Computed values

- TlLiMg2Se4 (Cm, no. 8): RS-DDH theoretical band gap 1.6 eV
- TaCr2N (Cmmm): HSE06 bulk modulus 303 GPa